Computed values

Sn₃Te₄ in No. 166, neutral missing tin atom, under tin-rich conditions / r²SCAN / defect formation enthalpy ΔH_f 0.73 eV
CuAlSnSe₄ in No. 82, neutral missing selenium atom, under selenium-rich conditions / r²SCAN+rVV10 / defect formation enthalpy ΔH_f 2.15 eV